Calculations on the reaction [C6H4N3]* + HfCp(NMe2)3 → NMe2* + [C6H4N3]Hf(C5H5)(NMe2)2 (HfCp(NMe2)3 = (cyclopentadienyl)tris(dimethylamido)hafnium) at a full inhibitor layer of benzotriazole (bound by benzotriazole + OH* → C6H4N3* + H2O; 2.1 per nm²), less one molecule per cell, on amorphous SiO2 with 4.1 OH/nm² (in-plane cell area 1.45 nm²) with ωB97M-V//r2SCAN+rVV10 (remark: not checked against measurements; one patch of a glass that a learned potential made; the reference layer relaxed to a lower form; the slab has a lower form) yield an energy of the adsorbed products relative to the separated reactants of -1.58 eV and a ΔE, separated reactants → separated products of -0.49 eV.
Calculations on the reaction Si-C + HF → Si-F + H-C of one molecule with one Si-C bond in non-crystalline SiCN hydrogenated to 21 at.% H (cell formula Si46N32C26H28) (scission of one typical 1.91 Å bond, first shell of attacked Si: 2 N + 2 C, of departing C: 4 Si, Si–C–Si angles involving this bond 98°, 118° and 137°) with r2SCAN on r2SCAN+rVV10 geometries (remark: the same calculation in r2SCAN+rVV10 missed its lab check on reaction energies; the glass is a bond-switching model; other bonds change too; this glass's gap and easiest reactions may be those of defects) yield a ΔrE relative to the infinitely separated molecule and glass, negative if exoergic of -0.29 eV.
Calculations on CH2C(O)CHC(C)O(ads) → CH2C(CH)O(ads) + CCO(ads) on Ru(0001) with optB88-vdW//rev-vdW-DF2 (remark: not checked against measurements) yield a surface reaction energy ΔE, each adsorbate in its own cell of 0.12 eV.
Calculations on the reaction Zr(CH3)(Cp)* → Zr(Cp)* + CH3* on Si-terminated ZrSi2(021) (axes c < a < b) with optB88-vdW//rev-vdW-DF2 (remark: this method puts whole depositions too far uphill) yield a surface reaction energy ΔE, each adsorbate in its own cell of -1.11 eV.
With HSE06-D3(BJ)//r2SCAN+rVV10, we obtain for the reaction [C4H10O3P]* + Ru(tmm)(CO)3 → [C4H10O3P]Ru(tmm)(CO)2* + CO (Ru(tmm)(CO)3 = tricarbonyl(trimethylenemethane)ruthenium) at a full inhibitor layer of butylphosphonic acid (bound by BuPO3H2 + H* → PC4H10O3* + H2; 5.1 per nm²), less one molecule per cell, on H-terminated Si(100)-(2×1), one H per surface dimer atom (in-plane cell area 1.18 nm²) (remark: not checked against measurements) an energy of the adsorbed products relative to the separated reactants of 1.95 eV and a ΔE, separated reactants → separated products of 1.55 eV.
Calculations on the reaction MoOCl3* + AlH3* → AlH3Cl* + MoOCl2* on Mo(110) with rev-vdW-DF2 (remark: this method puts whole depositions too far uphill; a bond is so stretched that an adsorbate may be little more than its pieces) yield a surface reaction energy ΔE, each adsorbate in its own cell of 0.14 eV.
With rev-vdW-DF2, we obtain for the reaction SiI3OH* → SiI2OH* + I* on Mo/Si-terminated tetragonal MoSi2(110) (remark: not checked against measurements) a surface reaction energy ΔE, each adsorbate in its own cell of -0.79 eV.
With rev-vdW-DF2 on r2SCAN+rVV10 geometries, we obtain for the reaction B-N + H2 → B-H + H-N of one molecule with one B-N bond in amorphous SiBCN containing 8 atomic percent hydrogen (modeled as Si28B24N54C8H10) (cleaving one typical 1.46 Å bond, attacked B center with 2 N and 1 C ligands, leaving N linked to 2 B and 1 Si, angles to the bond at the leaving atom 113° and 137°) (remark: the same calculation in r2SCAN+rVV10 missed its lab check on reaction energies; the glass is a bond-switching model; this glass's gap and easiest reactions may be those of defects) a ΔrE relative to the infinitely separated molecule and glass, negative if exoergic of -0.08 eV.
With rev-vdW-DF2, we obtain for decomposition of surface-bound cyclo[CH(SiH2)CHCHCHCH] to surface cyclopentadienyl and surface SiH2 on NbSi2(10-12) terminated by Si (remark: not checked against measurements) a surface reaction energy ΔE, each adsorbate in its own cell of 0.27 eV.
With optB88-vdW//rev-vdW-DF2, we obtain for the reaction Rh(cod)* + O* → Rh(cyclo[CCH2CH2CHCHCH2CH2CH])* + OH* on Rh(211) (cod: 1,5-cyclooctadiene) (remark: this method puts whole depositions too far uphill) a surface reaction energy ΔE, each adsorbate in its own cell of -0.29 eV.
With optB88-vdW//rev-vdW-DF2, we obtain for the reaction Ni(iPr-dad)* → Ni* + iPr-dad* on Ni/Si-terminated NiSi(111) (iPr-dad: 1,4-diisopropyl-1,4-diazabutadiene) (remark: this method puts whole depositions too far uphill; the surface itself rearranges) a surface reaction energy ΔE, each adsorbate in its own cell of -0.47 eV.
With optB88-vdW//rev-vdW-DF2, we obtain for CHNH2(a) → CHNH(a) + H(a) on RhAl(110)-Al/Rh (remark: not checked against measurements) a surface reaction energy ΔE, each adsorbate in its own cell of -0.34 eV.
With RPBE//rev-vdW-DF2, we obtain for CH3C(CH2)N* → CH2C(CH2)N* + H* on the Si-terminated NiSi2(111) surface (remark: not checked against measurements) a surface reaction energy ΔE, each adsorbate in its own cell of 0.03 eV.
Calculations on the reaction toluidine → C7H8N* + H* (by N-H scission, with the H going to the surface's N; toluidine = p-toluidine) on bare TiN(100) (1.16 nm² cell) with optB88-vdW//r2SCAN+rVV10 (remark: not checked against measurements) yield an energy of the adsorbed products relative to the separated reactants of -0.71 eV.
Calculations on the reaction H* + H* → H2(g) (recombinative desorption) at an adatom and the nearest rest atom (N-H and Al-H) on H-covered AlN(0001)-2×2 with N adatoms (1.00 nm² cell) with RPBE//r2SCAN+rVV10 (remark: not checked against measurements) yield a reaction energy ΔE with the products at infinite separation of 2.58 eV, a reaction energy (to the adsorbed products, before desorption) of 2.60 eV and an energy required to desorb the gaseous product of -0.02 eV.
With ωB97M-V//r2SCAN+rVV10, we obtain for the reaction Hf(NEtMe)4 → HfC12H32N4(H)* (in which the surface's O-H bond parts, with what it took from the surface in brackets; Hf(NEtMe)4 = tetrakis(ethylmethylamido)hafnium) on amorphous Al2O3 with 7.2 OH/nm² (in-plane cell area 2.22 nm²) (remark: not checked against measurements; one patch of a glass that a learned potential made; the slab has a lower form) an energy of the adsorbed products relative to the separated reactants of -2.58 eV.
Calculations on the reaction N-H* + LaCp3 → N-La(C5H5)2* + CpH (LaCp3 = tris(cyclopentadienyl)lanthanum) on amorphous Si3N4 with surface densities of 4.3 NH2 and 4.3 NH per nm² (in-plane cell area 1.16 nm²) with HSE06-D3(BJ)//r2SCAN+rVV10 (remark: not checked against measurements; its edge-sharing tetrahedra may be unusually reactive; one patch of a glass that a learned potential made; the slab has a lower form) yield an energy of the adsorbed products relative to the separated reactants of -1.05 eV, a ΔE, separated reactants → separated products of -0.50 eV and a gaseous product desorption energy of 0.55 eV.
Calculations on the reaction O-[C3H9Si]* + HfCp(NMe2)3 → O-Hf(C5H5)(NMe2)2* + [C3H9Si]NMe2 (HfCp(NMe2)3 = (cyclopentadienyl)tris(dimethylamido)hafnium) at a full inhibitor layer of (dimethylamino)trimethylsilane (bound by SiMe3(NMe2) + H* → SiC3H9* + C2H7N; 2.5 per nm²), less one molecule per cell, on amorphous HfO2 with 6.7 OH per nm² (1.19 nm² cell) with r2SCAN+rVV10 (remark: not checked against measurements; one patch of a glass that a learned potential made; other bonds change too) yield an energy of the adsorbed products relative to the separated reactants of -0.93 eV and a ΔE, separated reactants → separated products of -0.41 eV.
With rev-vdW-DF2, we obtain for the elementary step TiCl* → Ti* + Cl* on the Al-terminated (110) surface of γ-phase TiAl (remark: this method puts whole depositions too far uphill) a surface reaction energy ΔE, each adsorbate in its own cell of 0.88 eV.
With rev-vdW-DF2, we obtain for scission of surface-bound CHCCHCC into surface-bound CHCC and CHC on the Al/Ir termination of IrAl(110) (remark: not checked against measurements) a surface reaction energy ΔE, each adsorbate in its own cell of 1.07 eV.
With r2SCAN+rVV10, we obtain for the etch step *TiF2 + *F → TiF3(g) (the Ti is an adatom, and takes F from the terrace) on Ti(0001) with 0.8×10¹⁴ F/cm² on its terrace (1.19 nm² slab cell) (remark: not checked against measurements; r2SCAN+rVV10's magnetism here may be an artefact) a ΔE_rxn before desorption of the products of 0.53 eV.
Calculations on the reaction Cu(Cp)* + O* → Cu* + cyclo[CH(O)CHCHCHCH]* on Cu(111) with optB88-vdW//rev-vdW-DF2 (remark: this method puts whole depositions too far uphill) yield a surface reaction energy ΔE, each adsorbate in its own cell of 0.84 eV.
Calculations on BO* → B* + O* on Co/Si-terminated CoSi(100) with optB88-vdW//rev-vdW-DF2 (remark: not checked against measurements) yield a surface reaction energy ΔE, each adsorbate in its own cell of 1.38 eV.
Calculations on the dissociation of adsorbed HCO into adsorbed CH and O on Ir(211) with optB88-vdW//rev-vdW-DF2 (remark: not checked against measurements) yield a surface reaction energy ΔE, each adsorbate in its own cell of -0.35 eV.
With RPBE//rev-vdW-DF2, we obtain for the reaction CH2CH* → CH2* + CH* on Ru/Si-terminated CsCl-type RuSi(110) (remark: not checked against measurements) a surface reaction energy ΔE, each adsorbate in its own cell of 1.07 eV.
Calculations on the reaction TaCp(CO)4* → TaCp(CO)3* + CO* on Al-terminated Al3Ta(110) with optB88-vdW//rev-vdW-DF2 (remark: this method puts whole depositions too far uphill) yield a surface reaction energy ΔE, each adsorbate in its own cell of -1.07 eV.
With rev-vdW-DF2, we obtain for SiCl transfer from adsorbed cyclo[CH(SiCl)CHCHCHCH] to the Si-terminated (011) surface of MnP-type RhSi (indexed with b < a < c) to leave adsorbed Cp (remark: not checked against measurements) a surface reaction energy ΔE, each adsorbate in its own cell of 0.50 eV.
With r2SCAN+rVV10//rev-vdW-DF2, we obtain for the surface reaction WCl2(ads) + H(ads) → WCl(ads) + HCl(ads) on W(110) (remark: this method puts whole depositions too far uphill) a surface reaction energy ΔE, each adsorbate in its own cell of 2.59 eV.
With RPBE//rev-vdW-DF2, we obtain for SiClI2* → SiClI* + I* on Si-terminated TiSi(210) (b < c < a) (remark: not checked against measurements) a surface reaction energy ΔE, each adsorbate in its own cell of 0.04 eV.
With RPBE//rev-vdW-DF2, we obtain for the surface step TaBr2* + H* ⟶ TaBr* + HBr* on TaSi2(10-12) terminated by Si (remark: this method puts whole depositions too far uphill) a surface reaction energy ΔE, each adsorbate in its own cell of 1.12 eV.
With HSE06-D3(BJ)//r2SCAN+rVV10, we obtain for the reaction MoCl5 → MoCl4* + Cl* at a full inhibitor layer of aniline (bound by aniline + OH* → C6H6N* + H2O; 2.7 per nm²), less one molecule per cell, on amorphous MoO3 surface bearing 4.1 OH groups per square nanometer, a model of the native oxide on Mo metal (in-plane cell area 1.46 nm²) (remark: not checked against measurements; one patch of a glass that a learned potential made) an energy of the adsorbed products relative to the separated reactants of -2.06 eV.